Calculated properties

According to dielectric-dependent PBE0, the a-Sc0.6Ga0.4O1.5/single-layer WSe2 interface (remark: a learned potential made the glass; this method failed its lab check) has a calculated band-gap energy of the gate insulator of 5.424 eV.
At the r2SCAN+rVV10 level, a cubic BAs (110)/M-GdNbO4 (110) stack shows a work of separation (WoS) of 0.83 J/m^2, a shortest interfacial contact distance of 1.46 Å and an interface dipole of 1.57 eV.
According to r²SCAN, the a-Ho0.6Hf0.4O1.7/GaN interface (remark: a learned potential made the glass) has an insulator density of 8.724 g/cc and an electronic dielectric constant of the gate insulator of 3.883.
According to r2SCAN+rVV10, a tetragonal FeF2 (001)/trirutile ZnSb2O6 (100) stack has a work of separation (WoS) of 1.42 J/m^2, a shortest interfacial contact distance of 1.86 Å and an interface dipole of -2.31 eV.
At the r²SCAN level, Rh2Si/3C-SiC (110) shows an interface energy of 1.64 J/m^2.
At the r²SCAN level, an AuZr/a-HfO2 gate stack (remark: a learned potential made the glass; this method failed a lab check: effective work function on HfO₂) shows an effective workfunction Φ_eff of 3.618 eV.
At the r2SCAN+rVV10 level, an orthorhombic Zn2SnO4 (001) [spinel (100)]/cubic MnO (100) stack shows a work of separation (WoS) of 2.14 J/m^2, a shortest interfacial contact distance of 2.10 Å and an interface dipole of 0.67 eV.
At the r2SCAN with HSE06 band edges level, Ti3Au/SiGe (110) (remark: this method failed its lab check) shows an n-SBH of 0.57 eV and a p-SBH of 0.47 eV.
According to r²SCAN, the a-Y0.6Mg0.4O1.3/4H-SiC interface (remark: a learned potential made the glass) has an insulator density of 4.357 g/cc and an electronic dielectric constant of the gate insulator of 3.510.
According to r²SCAN, NiGe(001) contact to Ge(001) with antimony substituted for germanium at the interface (1.03×10¹⁴/cm²) (remark: the contact is strongly strained; an idealized interface; this method failed its lab check) has an energy difference ΔE for Ge-site substitution in bulk-like Ge, measured from the main interface site of 1.13 eV, a ΔE (substituting for Ge in Ge atomic layer 7, with respect to the main interfacial site) of 0.84 eV, a site energy when replacing a host atom in the third germanium atomic layer, with the main interface site taken as zero of 0.40 eV, a relative energy when substituting for Ge in the first Ge atomic layer (main interface site = 0) of 0.02 eV, an energy relative to the main interface site (Ge site, third atomic layer of NiGe) of 0.00 eV and an energy difference ΔE (Ge site in the bulk-like region of NiGe minus main interfacial site) of 0.69 eV.
According to r2SCAN+rVV10, NiAl(110) on V-ended VB2(0001) (aluminium diboride structure) has an interfacial cleavage energy of 4.42 J/m^2, a work of adhesion Wad (at most 2γ_metal) of 4.00 J/m^2, an equilibrium contact angle of 0 ° and an interface distance d_int of 2.11 Å.
According to r2SCAN+rVV10, an orthorhombic Cu2SnTe3 (121)/orthorhombic Mg2SiO4 (100) stack (remark: this method failed a lab check: work of separation) has a work of separation (WoS) of 0.71 J/m^2.
At the r2SCAN+rVV10 level, a cubic PtP2 (110)/cubic TbNiSb (110) stack shows a work of separation (WoS) of 2.26 J/m^2, a shortest interfacial contact distance of 2.10 Å and an interface dipole of 1.38 eV.
According to r2SCAN+rVV10, the MnSb2F12 bilayer has a reversible work of separation per unit interface area of 0.281 J/m^2, an interlayer shear force constant per unit area of 27.8 GPa/nm and a spacing between the closest atomic planes of the two layers of 0.767 Å.
According to r2SCAN+rVV10 with HSE06 band edges, a chalcopyrite AgAlTe2 (110)/tetragonal GeO2 (100) junction has a valence band offset ΔEv (positive if lower in the substrate) of 3.24 eV and a conduction band offset ΔEc (positive if lower in the substrate) of 1.45 eV.
At the r2SCAN+rVV10 level, a half-Heusler TaRuSb (110)/cubic Si (110) stack shows a work of separation (WoS) of 2.71 J/m^2, a shortest interfacial contact distance of 2.48 Å and an interface dipole of -1.05 eV.